Simulation summary

ordered Rb0.5Li0.5Br in Immm, #71 (under an applied pressure of 3 GPa) was studied in DFT-r2SCAN, where its lowest optical phonon frequency at Γ (imaginary shown as negative) equals 46.04 cm-1, its direction-averaged optical dielectric constant equals 2.787 and its directionally averaged long-wavelength refractive index equals 1.669.
KF2H in P63/mmc was studied in DFT-r2SCAN, where its lowest optical phonon frequency at Γ (imaginary shown as negative) equals 19.18 cm-1, its direction-averaged optical dielectric constant equals 1.671, its directionally averaged long-wavelength refractive index equals 1.293 and its refractive index difference n_e − n_o equals 0.045. In experiments on KF2H (I4/mcm), the refractive index is 1.342 (single crystal, at 589 nm, along c).